Calculated properties

ωB97M-V//r2SCAN+rVV10 with a CCSD(T) cluster correction predicts that the reaction O-Si(nPr)(OMe)2* + H → O-Si(OMe)2* + C3H8 (ligand's removal by a hydrogen atom; following O-H* + Si(nPr)(OMe)3 → O-Si(nPr)(OMe)2* + MeOH; the grafted Si is bonded to one O of the surface) on α-cristobalite SiO2(101) with 4.9 single Si-OH groups per nm² (in-plane supercell area 1.63 nm²) (remark: not checked against measurements) has an adsorption energy of the reactant before it reacts (negative values mean binding) of -0.01 eV, an E_rxn (separated products vs. separated reactants) of -0.23 eV, a reaction energy to the adsorbed product state, referenced to the separated reactants, before desorption of -0.56 eV and an energy cost of desorbing the gaseous product from the surface of 0.33 eV.